At the r2SCAN meta-GGA level, Pd2Te3 [R-3] shows an E_f of -0.33 eV/atom.

According to PET-OMAD-S (machine-learned potential), Cu8Au [Immm] has an E_f of 0.01 eV/atom.